Calculated properties

r2SCAN meta-GGA gives YNiGe3 (Cmmm) an incompressibility of 107 GPa.